Calculated properties

r2SCAN+rVV10 predicts that RhGeSe4 (C2/m) has a CIELAB lightness L* of 75, a CIE 1976 a* coordinate of 0.00, a CIELAB b* (+ yellow, − blue) of -1 and a chroma C* of 1.
DFT (r2SCAN) gives Ir3Ce (R-3m) a CIELAB lightness L* of 84, a CIE 1976 a* coordinate of 1, a CIELAB b* (+ yellow, − blue) of 4 and a chroma C* of 4.
DFT (r2SCAN) gives Pt3Nd7 (P63mc) a CIELAB lightness L* of 81, a CIE 1976 a* coordinate of -1, a CIELAB b* (+ yellow, − blue) of 2 and a chroma C* of 2.
DFT (r2SCAN) predicts that GaPtFe2 (P4/mmm) has a CIELAB lightness L* of 80, a CIE 1976 a* coordinate of 0.00, a CIELAB b* (+ yellow, − blue) of 6 and a chroma C* of 6.
DFT (r2SCAN) predicts that Cu3P (P-3m1) has a CIELAB lightness L* of 78, a CIE 1976 a* coordinate of 0.00, a CIELAB b* (+ yellow, − blue) of 6 and a chroma C* of 6.
DFT (r2SCAN) gives ZnAu4Pd (C2/m) a CIELAB lightness L* of 80, a CIE 1976 a* coordinate of 3, a CIELAB b* (+ yellow, − blue) of 7 and a chroma C* of 8.
DFT (r2SCAN) gives Pd2Rh2Ti3 (C2/m) a CIELAB lightness L* of 78, a CIE 1976 a* coordinate of -1, a CIELAB b* (+ yellow, − blue) of -2 and a chroma C* of 2.
DFT (r2SCAN) predicts that Au5Sc4Sr (P4/mmm) has a CIELAB lightness L* of 67, a CIE 1976 a* coordinate of 11, a CIELAB b* (+ yellow, − blue) of 5 and a chroma C* of 12.
DFT (r2SCAN) gives Pd7AsP2 (I4/mmm) a CIELAB lightness L* of 79, a CIE 1976 a* coordinate of 0.00, a CIELAB b* (+ yellow, − blue) of 7 and a chroma C* of 7.
DFT (r2SCAN) predicts that AgPt2B (R-3m) has a CIELAB lightness L* of 76, a CIE 1976 a* coordinate of 6, a CIELAB b* (+ yellow, − blue) of 9 and a chroma C* of 11.
DFT (r2SCAN) predicts that Sc8As3Te4S (R-3m) has a CIELAB lightness L* of 63, a CIE 1976 a* coordinate of 1, a CIELAB b* (+ yellow, − blue) of 2 and a chroma C* of 2.
DFT (r2SCAN) predicts that PdScP (P21/m) has a CIELAB lightness L* of 75, a CIE 1976 a* coordinate of -1, a CIELAB b* (+ yellow, − blue) of 0.00 and a chroma C* of 1.
DFT (r2SCAN) gives AlNi4Y2Ge3 (P-4m2) a CIELAB lightness L* of 73, a CIE 1976 a* coordinate of 2, a CIELAB b* (+ yellow, − blue) of 4 and a chroma C* of 5.
DFT (r2SCAN) predicts that Th2OsPt3Si4 (P-4m2) has a CIELAB lightness L* of 76, a CIE 1976 a* coordinate of -1, a CIELAB b* (+ yellow, − blue) of 2 and a chroma C* of 2.
DFT (r2SCAN) predicts that YCrMnSi2 (I-4m2) has a CIELAB lightness L* of 75, a CIE 1976 a* coordinate of 1, a CIELAB b* (+ yellow, − blue) of -1 and a chroma C* of 1.
r2SCAN+U+rVV10 predicts that Co3TeO8 (R-3m) has a CIELAB lightness L* of 50, a CIE 1976 a* coordinate of 2, a CIELAB b* (+ yellow, − blue) of -8 and a chroma C* of 8.